DFT results

Formula; Space group; Case; Method; Result
ScGa5N6; Cm; -; DFT (r2SCAN); "average high-frequency dielectric constant 5.735; long-wavelength index of refraction (isotropic average) 2.395"
Sr2Pd2Ag; Immm; +1.5% shear strain between [010] and [100]; DFT (PBEsol); "average DOS within approximately ±0.2 eV of the Fermi level 0.336 states/eV per atom; strain energy per atom 0.628 meV/atom; τ 0.557 GPa"